Simulation summary

O vacancy in the near-interface region of amorphous Al2O3 on (001)-oriented bixbyite In2O3, 0.0 Å into the bixbyite In2O3 from interface 1
functional: HSE06
remark: one site in one model; one charge is only metastable; this method missed its lab check
ε(+2/+1) relative to the valence band maximum of bixbyite In2O3: 2.65 eV